First-principles data

O on As's site near the interface of Al2O3 on As-terminated In0.5Ga0.5As(001), 4.4 Å into the In0.5Ga0.5As from interface 1, the upper As-terminated (001) face of In0.5Ga0.5As against Al2O3, at a site bonded to 2 Ga + 2 In by DFT (r2SCAN) (remark: one site in one model; includes a wider rearrangement of the stack; the same calculation in HSE06 missed its lab check) -> effective correlation energy U (charge 0) -0.37 eV
bare (111) surface of cubic bixbyite In₂O₃, Cl atom (bonded to 2 In of the surface) of reacted TiCl4 (split into Cl3Ti (on In and O) and Cl (on In)), adsorbed at an areal density of 0.56/nm² by r2SCAN ΔSCF on r2SCAN+rVV10 geometries (remark: its lab check passed, but had no case like this; other products may be lower) -> core-level Cl 2p3/2 binding energy (from the vacuum level of the adsorbate-free surface, calibrated to one measured line) 203.54 eV
bare (001) surface of monoclinic HfO₂, F atom (bonded to B) of intact adsorbed BF3, adsorbed at an areal density of 0.95/nm² by r2SCAN on r2SCAN+rVV10 geometries (remark: the surface is metastable, as it has a lower form; partly dissociated, with a bond stretched by over 18%; at best metastable, as a reacted form is lower; a bond of the surface opens) -> Bader charge of F (ground state) -0.82 e, Bader charge of F (with the core hole, counting its charge) 0.02 e, adsorbate's gain of Bader electrons with the core hole (which overstates the charge transfer) 0.16
non-crystalline In-Zn oxide of metal composition In:Zn = 1:3, Zn atom (bonded to 4 O; 3.75 Å from the defect) at interstitial H (charge -1; as H on metal; nearest metals Zn at 1.6 Å, Zn at 1.7 Å, Zn at 2.8 Å, Zn at 3.1 Å and Zn at 3.2 Å) by DFT (r2SCAN) (remark: such values missed their lab check; a learned potential made the glass; usually not the lowest form at this charge; includes a lasting rearrangement of the glass) -> quadrupole coupling C_Q of ⁶⁷Zn 20.6 MHz, field-gradient asymmetry η 0.70
clean β-Ga₂O₃(010) surface, surface O atom (bonded to 2 Ga, and to Al of the adsorbate; level with the adsorbate-free surface's top heavy atom) beside reacted AlEt3 (split into C4H10Al (on Ga and O) and C2H5 (on Ga)), adsorbed at an areal density of 0.73/nm² by r2SCAN ΔSCF on r2SCAN+rVV10 geometries (remark: its lab check passed, but had no case like this; the surface is metastable, as it has a lower form; other products may be lower) -> core-level O 1s binding energy (from the vacuum level of the adsorbate-free surface, calibrated to one measured line) 536.80 eV, core-level O 1s binding-energy shift (relative to the substrate's own line) 0.46 eV, initial-state part of the O 1s shift (relative to the substrate's own line) 0.31 eV, final-state (screening) part of the O 1s shift (relative to the substrate's own line) 0.15 eV
Mo₂C (No. 60), Ge_C defect by DFT (r2SCAN) (remark: not checked against measurements) -> solution energy (against bulk Ge and diamond) 4.29 eV
bare a-Al₂O₃, ligand transfer O* + CF4 → O-CF3* + F*, which hands F to a top Al atom (originally bonded to 3 O), surface unit cell of 1.11 nm² by ωB97M-V//r2SCAN+rVV10 (remark: not checked against measurements; one patch of a glass that a learned potential made) -> adsorption energy before reaction (negative if bound) -0.29 eV, reaction energy (from the separated reactants to the product) -2.44 eV
Al₃Hf (No. 139), isolated [110] nanowire with a diameter of 0.97 nm, made, D022, Al₁₈Hf₆ per repeat unit, i.e. 24 atoms by PBEsol + non-self-consistent spin-orbit coupling on rescaled r2SCAN geometries -> density of states at the Fermi level 0.616 states/(eV atom)
regular Hf atom (as a self-trapping site) near the interface of amorphous HfO2 on amorphous In3GaZn2O8, at a depth of 2.4 Å in amorphous HfO₂ from interface 1, 6-fold coordinated by O by TASK (remark: one site in one model; one charge is only metastable; the glass itself may hold the carrier; includes a wider rearrangement of the stack; involves a charge at which the stack's own anions bond to each other; not converged with the cell's size; the same calculation in HSE06 missed its lab check) -> transition level above valence band of amorphous In3GaZn2O8 (+2/0) -0.60 eV
hydroxylated α-cristobalite SiO₂(101) (single silanols, 4.9 OH/nm²), surface O atom (bonded to H and Si, and to Cr of the adsorbate; donating an H bond to O; 0.3 Å below the adsorbate-free surface's top heavy atom) beside the adsorbed product of the step Cr(CO)6 → Cr(CO)5* + CO, adsorbed at an areal density of 0.61/nm² by r2SCAN on r2SCAN+rVV10 geometries (remark: the product may have lower forms) -> Bader charge of O (ground state) -1.48 e, Bader charge of O (with the core hole, counting its charge) -0.92 e
4H-SiC (No. 186), Mg_Si–P_C complex, 4H polytype, charge +1, spin 1, on the quasi-cubic site of C and the quasi-cubic site of Si, about Cs symmetry, nucleus: P with 3 Si at 2.14 to 2.16 Å and 1 Mg at 2.36 Å, part of the defect, 3.19 Å from the atom with the most spin by r2SCAN on HSE06 geometries (remark: the isotropic part lacks core polarization) -> isotropic ³¹P hyperfine coupling a 112 MHz, axial ³¹P hyperfine coupling b (A∥ = a + 2b) 21.6 MHz
the aqueous cleavage of the Ga-O bond of Ga(OH)2(H2O)-OSi(OH)3 (a cluster model of a silicate of Ga) by HF2⁻, 3 further explicit waters, etchant at 1 mol/L, a path on which the metal first binds the new group by ωB97M-V/SMD//B3LYP-D4 (remark: this method missed its lab check; the metal has fewer neighbors than in many solids, so may react far more easily than its film; the metal may hold too few waters; ωB97M-V's barriers on metals are below measured ones; forms with a further bridge, which can be much lower, were left out) -> log10 of the Eyring rate per bond in s⁻¹ (25 °C, 1 mol/L of etchant) 6.8
NiSi(010) surface step SiCl₃CH₃(ad) → SiCl₂CH₃(ad) + Cl(ad) (Ni/Si-terminated, cell edges b < a < c) by harmonic transition-state theory on RPBE//rev-vdW-DF2 -> log10 of the backward rate constant in s⁻¹ (300 °C, per site at unit coverages) -4.1, log10 of the reaction probability per collision from the gas (300 °C) -17.6
O_i near the o-Hf₀.₅Zr₀.₅O₂(100)/a-SiO₂ interface, 4.4 Å into the amorphous SiO2 from interface 1, bonded to 2 Si at charge 0, bonded to 2 Si at charge -2, Fermi level at the VBM of orthorhombic Hf0.5Zr0.5O2, against O2 molecules by HISS (remark: one site in one model; the defect moves or rebonds away from this site; not checked against measurements) -> formation energy (charge 0) 1.05 eV, formation energy (charge -1) 4.63 eV
non-crystalline In-Zn oxide of metal composition In:Zn = 2:1, O atom (neighbours Zn at 1.97 Å (which has 4 O), Zn at 2.02 Å (5 O), In at 2.13 Å (6 O), In at 2.17 Å (6 O)), no defects, quench #5 by r2SCAN ΔSCF (remark: not checked against measurements; a learned potential made the glass) -> core-level O 1s binding-energy shift (relative to its element's mean in the defect-free film) 0.24 eV
H-occupied O vacancy in amorphous In-Ti oxide with In:Ti = 5:1, electron chemical potential at the CBM, 10 sampled sites that can bind excess electrons by HSE06 (relaxed in HSE06) (remark: a learned potential made the glass; not checked against measurements; single trapped electrons weren't searched, and may be lower in hybrids) -> share of sites whose stable charge is +1 100 %
AlN, Ca_Al–Ti_Al complex, minimum-energy configuration at every charge state by DFT (r2SCAN) (remark: not checked against measurements) -> lowest principal value of the elastic dipole (positive if it expands the crystal) (charge -1, Fermi level at the valence band top) 10.6 eV, middle principal value of the elastic dipole (positive if it expands the crystal) (charge -1, Fermi level at the valence band top) 29.8 eV, highest principal value of the elastic dipole (positive if it expands the crystal) (charge -1, Fermi level at the valence band top) 30.0 eV
zircon-type ZrSiO₄, La_Zr–N_O complex, net charge 0, S = 1 spin state, roughly Cs-symmetric by r2SCAN on HSE06 geometries (remark: such values missed their lab check; the ground state is unsure; not corrected for spin contamination) -> zero-field splitting D (spin-spin part only) 44295 MHz, size of the zero-field splitting E (spin-spin part only) 403 MHz
Ga diffusion in Ru (bulk) by DFT (r2SCAN) (remark: this method missed its lab check) -> energy of the substitutional Ga above the most stable state of Ga there 0.00 eV, energy of the pair of substitutional Ga and a vacancy on Ru sites above the most stable state of Ga there 2.50 eV
interstitial Ir in amorphous Nb₂O₅, charge +1 e, most stable site in each amorphous cell, cell-averaged by DFT (r2SCAN) (remark: a learned potential made the glass) -> Bader charge of Ir 0.77 e, net spin moment 0.0 μB
aqueous conversion of [Ni(H2O2)(O2)(H2O)4]⁺ (octahedral, quartet, ligand bound by 1 O and 1 OH, protonated at O and coordinated O) to [Ni(H2O2)(O2)(H2O)3]⁺ (octahedral, doublet, ligand bound by 2 O and 1 OH, protonated at O and coordinated O), balanced by liquid water; ligand, in any protonation state: peroxide by r2SCAN-D4/SMD//B3LYP-D4 with no outer waters (remark: not checked against measurements; a ligand is largely a radical, so the oxidation state is only formal) -> standard Gibbs energy change at 25 °C 70.8 kJ/mol
amorphous In-Ga-Zn-O (In:Ga:Zn = 3:2:1), O atom (bonded to 3 In and 1 Zn; 3.96 Å from the defect) at interstitial H (charge +1; as a hydroxyl; nearest metals In at 2.5 Å, Zn at 2.5 Å, Zn at 2.8 Å, In at 2.9 Å and In at 3.0 Å) by DFT (r2SCAN) (remark: such values missed their lab check; a learned potential made the glass) -> quadrupole coupling C_Q of ¹⁷O -1.48 MHz, field-gradient asymmetry η 0.31
Hf(NH₂)Cl₂* → Hf(NH)Cl₂* + H* on Hf/N-terminated HfN(100) by optB88-vdW//rev-vdW-DF2 (remark: the same calculation in rev-vdW-DF2 missed its lab check; the barrier may be too low, as DFT didn't follow the whole path) -> activation barrier from the adsorbed reactant 0.66 eV
RuAl (Pm-3m), Si migration by the vacancy mechanism, starting from Si on Ru's site and a vacancy of Ru, whose lowest pair has Si moved to Al's site by RPBE on r2SCAN geometries (remark: not checked against measurements; activation energies built on it missed their lab check) -> migration barrier (in all three dimensions) 1.96 eV, top of the highest hop in which the guest moves (above the lowest guest-vacancy pair) 1.94 eV